[HSE06 + Boltzmann transport with a constant mean free path] LaRhIn5 (P4/mmm), r2SCAN structure (remark: the same calculation in r2SCAN missed its lab check): apparent carrier density 1/(e·abs(⟨R_H⟩)) at 295 K = 3.80 ×10²² cm⁻³, carrier Hall mobility normalised to a mean free path of 1 nm at 295 K = 0.856 cm²/(V s)
[PBEsol + Boltzmann transport with a constant mean free path] LaIrSi (P2₁3), geometry optimized at the r²SCAN level (remark: the same calculation in r2SCAN missed its lab check): apparent carrier density 1/(e·abs(⟨R_H⟩)) at 295 K = 0.740 ×10²² cm⁻³, carrier Hall mobility normalised to a mean free path of 1 nm at 295 K = 2.50 cm²/(V s)